Compound	Symmetry	Case	Theory	Remark	Result
Mg$_2$IrAl$_3$	P6$_3$/mmc	-	DFT (PBEsol)	-	formation energy per atom -0.4 eV per atom
GaAl2BP4	P3m1	-	DFT (PBEsol)	-	formation energy per atom -0.3 eV per atom
CaTl2O4	Cmcm	neutral Tl vacancy, 42-atom cell	rVV10	-	calculated E$_{LUMO}$ − E$_{HOMO}$ 0.000 eV
Pt5Se7Te3	Cm	neutral Te-on-Se antisite (site 3 of 7), 45-atom cell	N12	-	DOS within ~0.4 eV of E$_F$ 0.339 states/eV per atom
VRuRhZn	F$\bar{4}$3m	-	HSEsol	-	DOS within ~0.4 eV of E$_F$ 0.248 states/eV per atom
Li$_2$TaO$_3$	C2/m	(010) surface plane, t$_{film}$ = 8.8 Å	WC	-	EA 2.8 eV
Nb$_3$W	R$\bar{3}$m	neutral point defect W$_\text{Nb}$, 32-site supercell, μ_Nb at the Nb-rich limit	hybrid DFT (HSE06)	doubtful: it includes the strain energy of another functional's geometry	energy of formation -0.1 eV
Pd$_7$InSb$_2$	I4/mmm	-	optB88-vdW	-	DOS within ~0.2 eV of E$_F$ 0.327 states/eV per atom
Nb$_3$Al$_2$C	P4$_1$32	point defect Cd$_\text{Nb}$, 1/12 substitution	MS0	-	calculated E$_{LUMO}$ − E$_{HOMO}$ 0.000 eV
ordered Ba$_{0.5}$Ca$_{0.5}$AuBi	C2/m	-	DFT (r2SCAN)	-	DOS within ~0.4 eV of E$_F$ 0.092 states/eV per atom
CaPd$_2$NiGa$_4$	R$\bar{3}$m	(10$\bar{1}$0) surface plane, t$_{film}$ = 6.0 Å	PET-OMat-S (machine-learned potential)	-	γ$_{surf}$ 1.0 J/m^2
LaAuGe	-	thin film exposing the (11$\bar{2}$0) face, ~9 Å thick, indexed on the ordered crystal's axes, outermost Au replaced by Ag	DFT (PBEsol)	-	vacuum work function 3.6 eV
Pb4SnS2Se3	R-3m	(11-20) surface, 4.2 Å film	DFT (r2SCAN)	-	EA 3.1 eV
CsLaIn$_2$Br$_6$	R3	neutral point defect La$_\text{In}$ (site 1 of 2), 40-atom simulation cell, with respect to the elemental phases	DFT (PBEsol)	-	energy of formation -0.6 eV
LaCoBN	P4/nmm	point defect Al$_\text{B}$, 1/8 substitution	DFT (r2SCAN)	-	ΔE$_{sub}$ 1.1 eV
AlN	F-43m	Mo substituting for Al, 1 in 16	DFT (r2SCAN)	-	cell length a 4.400 Å; average distance from the dopant site to its 4 nearest neighbors 2.046 Å; lattice volume change on a per-atom basis 2.046 %
ZnInSn	F$\bar{4}$3m	(110) surface plane, t$_{film}$ = 4.6 Å	DFT (r2SCAN)	doubtful	DOS within ~0.2 eV of E$_F$ 0.506 states/eV per atom
Rb$_2$AsP$_2$	Fmmm	neutral point defect V$_\text{As}$, 30 atoms/cell	MS1	-	calculated largest E$_g$ near the Fermi energy 0.445 eV; calculated E$_{LUMO}$ − E$_{HOMO}$ 0.445 eV
Rb$_2$HfF$_6$	P$\bar{3}$m1	point defect Ca$_\text{Rb}$, 1/6 substitution	DFT (PBEsol)	doubtful	calculated largest E$_g$ near the Fermi energy 6.290 eV
hexagonal PdTe	-	point defect As$_\text{Te}$, 1/24 substitution	r²SCAN+SOC	doubtful	DOS within ~0.4 eV of E$_F$ 0.426 states/eV per atom
Mg$_3$ZrPt$_2$	Pmc2$_1$	neutral point defect C$_\text{i}$, 24 atoms/cell	r²SCAN-L	-	DOS within ~0.4 eV of E$_F$ 0.426 states/eV per atom
InHBr	C2/m	(001) surface plane, t$_{film}$ = 8.9 Å	HSE03	-	calculated energy gap 3.0 eV
Pd$_4$Ni	R$\bar{3}$m	neutral point defect Ni$_\text{Pd}$ (next to 3 Ni and 9 Pd), 35-site supercell, μ_Pd at the Pd-rich limit	r²SCAN+rVV10	doubtful: it includes the strain energy of another functional's geometry	energy of formation 0.4 eV
CsCdInP2	C2/m	-	MACE-MPA-0+D3(BJ) (machine-learned potential)	-	softest optical mode frequency at q = 0 (negative if unstable) 30.02 cm-1
SnNbVS6	P3m1	P substituting for S (site 5 of 6), 4.17% P	r²SCAN+rVV10	doubtful: the cells may differ in a second way, such as a distortion that only some of them made, so their differences needn't come from the stated change	DOS within ~0.4 eV of E$_F$ 0.338 states/eV per atom; near-E$_F$ spin polarization 36.00 %; total spin moment m$_s$ of the cell 3.325 μ_B; largest atomic spin magnetic moment 1.363 μ_B
AlZrTaO$_6$	P4$_2$nm	neutral point defect V$_\text{Ta}$, 36-atom simulation cell, with respect to the elemental phases	r²SCAN+D3(BJ)-ATM	doubtful: it includes the strain energy of another functional's geometry	energy of formation 17.8 eV
La$_2$BiSbO$_4$Te$_2$	Amm2	-	hybrid DFT (HSE06)	-	enthalpy of mixing ΔH$_{mix}$ from the I4mm end members LaBiO$_2$Te and LaSbO$_2$Te -11.85 meV/atom
Mg$_3$RuPd$_2$In$_3$	P$\bar{6}$2m	-	SOGGA	-	average volume per atom 18 Å3/atom
Mg2PdSn2	-	(101) film, about 9 Å thick (on the ordered crystal's own axes), with Zn for the outermost Mg	DFT (PBEsol)	-	DOS within ~0.2 eV of E$_F$ 0.239 states/eV per atom
Sr$_2$ZnO$_2$I$_2$	I4/mmm	free-standing 2D crystal, thickness of 3 layers	r²SCAN+D3(BJ)	-	orientationally averaged effective hole mass (harmonic average) 0.493 m0
SnNb$_2$O$_6$	C2/c	(001) surface plane, t$_{film}$ = 5.6 Å	optPBE-vdW	doubtful: the cells may differ in a second way, such as a distortion that only some of them made, so their differences needn't come from the stated change	EA 4.1 eV
PdZn$_3$	I4/mmm	(100) surface plane, t$_{film}$ = 5.5 Å	DFT (r2SCAN)	-	DOS within ~0.2 eV of E$_F$ 0.342 states/eV per atom